DFT results

At the r2SCAN+rVV10 level, orthorhombic silver aluminum telluride (AgAlTe2) (Pmn21) shows a specific heat capacity at constant volume cV (T = 298 K) of 0.242 kJ/(kg K).
At the r2SCAN+rVV10 level, monoclinic Ca5GeBr12 (C2/m) shows a specific heat capacity at constant volume cV (T = 298 K) of 0.352 kJ/(kg K).
According to r2SCAN+rVV10, monoclinic Ba2ZnSi2S7 (C2/c) has a specific heat capacity at constant volume cV (T = 298 K) of 0.421 kJ/(kg K).
At the r2SCAN+rVV10 level, SrGeSe2 (C2/c) shows a specific heat capacity at constant volume cV (T = 298 K) of 0.304 kJ/(kg K).
According to r²SCAN, CsBiO2 (C2/c) has a specific heat capacity at constant volume cV (T = 298 K) of 0.235 kJ/(kg K).
At the r²SCAN level, hexagonal K2CaSi2O5(CO3) (P6322) shows a specific heat capacity at constant volume cV (T = 298 K) of 0.755 kJ/(kg K).
According to r²SCAN, monoclinic ZnBeS2 (Cm) has a specific heat capacity at constant volume cV (T = 298 K) of 0.591 kJ/(kg K).
According to r2SCAN+rVV10, rhombohedral RbLaS2 (R-3m) has a specific heat capacity at constant volume cV (T = 298 K) of 0.329 kJ/(kg K).
At the r2SCAN+U+rVV10 level, triclinic AgCoF6 (P-1) shows a specific heat capacity at constant volume cV (T = 298 K) of 0.592 kJ/(kg K).
At the r²SCAN level, triclinic sodium orthogermanate (Na4GeO4) (P-1) shows a specific heat capacity at constant volume cV (T = 298 K) of 0.800 kJ/(kg K).
According to r2SCAN+U, triclinic Rb2Ni(H2P2O7)2·2H2O (P-1) has a specific heat capacity at constant volume cV (T = 298 K) of 0.690 kJ/(kg K).
According to r2SCAN+rVV10, AgIn5Se4S4 (P-42m) has a specific heat capacity at constant volume cV (T = 298 K) of 0.291 kJ/(kg K).